r2SCAN+D3(BJ) predicts that ordered Cd0.25Hg0.75O in Pm ((010) plane strained biaxially by +1%) has an elastic strain energy of 1.433 meV atom⁻¹ and an average in-plane stress (tensile positive) of 1.454 GPa.
PBEsol predicts that NaYO2 in P63/mmc (-2% uniaxial strain parallel to [11-20]) has an elastic strain energy of 3.653 meV atom⁻¹ and a longitudinal stress in uniaxial tension (+) or compression (−) of -4.252 GPa.
SevenNet-0 (machine-learned potential) predicts that ordered In0.5Ga0.5As0.5Sb0.5 in P4mm (+1.5% biaxial strain in (001), no Poisson relaxation) has an elastic strain energy of 2.183 meV atom⁻¹ and an average in-plane stress (tensile positive) of 0.835 GPa.
PET-OMat-S (machine-learned potential) gives ordered PbS0.25Se0.5Te0.25 in R3m ((11-20) plane strained biaxially by +3%) an elastic strain energy of 9.075 meV atom⁻¹ and an average in-plane stress (tensile positive) of 1.467 GPa.
PET-OMat-S (machine-learned potential) gives MnCo3Ga4 in P4/mmm (+3% uniaxial strain along [001]) (remark: doubtful: it relaxed to a cell whose proportions differ from the given one's by over 8%) an elastic strain energy of 2.530 meV atom⁻¹ and a longitudinal stress in uniaxial tension (+) or compression (−) of 2.271 GPa.
LDA gives HfSe2 in R-3m ((0001) plane strained biaxially by -1.5%) an elastic strain energy of 4.042 meV atom⁻¹ and an average in-plane stress (tensile positive) of -1.834 GPa.
r2SCAN predicts that HgZnCdSe3 in Cc (+1% uniaxial strain parallel to [010]) has an elastic strain energy of 0.434 meV atom⁻¹ and a longitudinal stress in uniaxial tension (+) or compression (−) of 0.520 GPa.
optB88-vdW predicts that ordered Hg0.5Zn0.5S in Pna21 (+2% biaxial strain in (001), no Poisson relaxation) has an elastic strain energy of 8.070 meV atom⁻¹ and an average in-plane stress (tensile positive) of 2.595 GPa.